Calculated properties

crystal & case & method & remark & ETS − EIS, with the reactants adsorbed separately as the initial state [eV] \\
\hline
the reaction CHCHCHCHC* + O* → CCHCHCHC* + OH* on Ru(10-15) & - & r2SCAN+rVV10//rev-vdW-DF2 & the same calculation in rev-vdW-DF2 missed its lab check & 1.53 \\
surface reaction C2H2* + O* ⟶ CHC* + OH* on the Co(0001) slab & - & optB88-vdW//rev-vdW-DF2 & the same calculation in rev-vdW-DF2 missed its lab check & 1.51 \\
reaction of adsorbed BF with adsorbed H to form adsorbed HF and adsorbed B on molybdenum (110) & - & optB88-vdW//rev-vdW-DF2 & the same calculation in rev-vdW-DF2 missed its lab check; only an estimate, as no saddle converged & 2.65 \\
acac* + H2O2* → Hacac* + OOH* on Ir(111) & Hacac: acetylacetone (enol), acac: acetylacetonate & optB88-vdW//rev-vdW-DF2 & the same calculation in rev-vdW-DF2 missed its lab check; a lower minimum lies just before the saddle; the top lies below the separated reactants or products & -0.10 \\
elementary step CoCl2* + H* → CoCl* + HCl* on Al/Co-terminated CoAl(110) & - & rev-vdW-DF2 & this method missed its lab check; the program warned about an electronic state & 2.14 \\
the reaction Me-amd* + CH3CH2OH* → HMe-amd* + CH3CH2O* on Rh(111) & HMe-amd: N,N'-dimethylacetamidine, Me-amd: N,N'-dimethylacetamidinate & optB88-vdW//rev-vdW-DF2 & the same calculation in rev-vdW-DF2 missed its lab check & 0.24 \\
reaction Ni(Me-amd)* + H* → Ni* + HMe-amd* on Ni(111) & HMe-amd: N,N'-dimethylacetamidine, Me-amd: N,N'-dimethylacetamidinate & RPBE//rev-vdW-DF2 & - & 1.15 \\
the reaction CCCH2CH(O)O* + O* → CCCHCH(O)O* + OH* on W(110) & - & RPBE//rev-vdW-DF2 & - & 2.33 \\
Al(CH3CH(CH2)CH3)2* + RhCl(CO)2* → Al(CH3CH(CH2)CH3)2Cl* + Rh(CO)2* on the Al/Rh-terminated RhAl(110) surface & - & optB88-vdW//rev-vdW-DF2 & the same calculation in rev-vdW-DF2 missed its lab check & 0.42 \\
the reaction H2* + F* → HF* + H* on Al-terminated Al3Ti(110) & - & r2SCAN+rVV10//rev-vdW-DF2 & the same calculation in rev-vdW-DF2 missed its lab check; the saddle has no imaginary mode on a rigid slab; DFT didn't follow the whole path & 1.25 \\
the reaction SiH4* + I* → SiH3* + HI* on Si-terminated NbSi2(10-12) & - & rev-vdW-DF2 & this method missed its lab check; a lower path, on which other bonds change too, may exist & 1.63 \\
reaction Ti(Cp)* + H* → Ti* + CpH* on Si-terminated TiSi(210) (axes b < c < a) & - & r2SCAN+rVV10//rev-vdW-DF2 & the same calculation in rev-vdW-DF2 missed its lab check; a lower minimum lies just before the saddle; only an estimate, as no saddle converged & 3.04 \\
the reaction MoO2Cl2* + Si* → MoO2Cl* + SiCl* on Si-terminated tetragonal MoSi2(112) precovered with 16.9 Si per nm² & 1.24 nm² cell & optB88-vdW//rev-vdW-DF2 & the same calculation in rev-vdW-DF2 missed its lab check on clean surfaces' barriers; the surface itself rearranges; the layer rearranges into a lower form than its reference; the layer has a lower arrangement that the search missed; the barrier may be too low, as DFT didn't follow the whole path; DFT didn't follow the whole path & 0.28 \\
reaction Cu(P(CH3)3)(acac)* + O* → Cu(CH3C(O)CHC(CH2)O)(P(CH3)3)* + OH* on Cu(111) & acac: acetylacetonate & r2SCAN+rVV10//rev-vdW-DF2 & the same calculation in rev-vdW-DF2 missed its lab check & 0.42 \\
reaction NH3* + I* → NH2* + HI* on Al-terminated γ-TiAl(110) & - & rev-vdW-DF2 & this method missed its lab check; a lower minimum lies just before the saddle; only an estimate, as no saddle converged & 1.73 \\
HF* + O* → OH* + F* on the silicon-terminated (112) surface of tetragonal WSi2 & - & rev-vdW-DF2 & this method missed its lab check; the surface itself rearranges; a lower minimum lies just before the saddle; the saddle is mainly another motion than the bond's breaking; the top lies below the separated reactants or products & -0.21 \\
elementary step Al(CH3)2Cl* + ScI3* → Al(CH3)2ClI* + ScI2* on Al/Sc-terminated Al3Sc(111) & - & optB88-vdW//rev-vdW-DF2 & the same calculation in rev-vdW-DF2 missed its lab check; only an estimate, as no saddle converged & 1.38 \\
reaction NH3* + O* → NH2* + OH* on Ni/Si-terminated NiSi(010) (axes b < a < c) & - & r2SCAN+rVV10//rev-vdW-DF2 & the same calculation in rev-vdW-DF2 missed its lab check & 0.59 \\
surface step TaI5* + SiH3* → TaI4* + SiH3I* on the silicon-terminated (10-12) face of TaSi2 & - & optB88-vdW//rev-vdW-DF2 & the same calculation in rev-vdW-DF2 missed its lab check; close to its periodic image, so may depend on the cell's size; the barrier may be far too high, as the path may not begin at the reactant's lowest pose; further bonds break past the saddle & 1.01 \\
the reaction H2* + Cl* → HCl* + H* on N/Ti-terminated TiN(100) & - & r2SCAN+rVV10//rev-vdW-DF2 & the same calculation in rev-vdW-DF2 missed its lab check; freeing the products takes more than this barrier; a reactant or product has no intact minimum & 1.87 \\
the reaction Cu(Me-amd)* + H* → Cu* + HMe-amd* on Al-terminated θ-CuAl2(001) & HMe-amd: N,N'-dimethylacetamidine, Me-amd: N,N'-dimethylacetamidinate & rev-vdW-DF2 & this method missed its lab check; the surface itself rearranges; only an estimate, as no saddle converged & 1.10 \\
Al(N(CH3)2)* + H* → Al* + HN(CH3)2* on Al/Ir-terminated IrAl(110) & - & rev-vdW-DF2 & this method missed its lab check; the saddle has no imaginary mode on a rigid slab; the saddle is only one stage's, and another may be higher; DFT didn't follow the whole path & 1.24 \\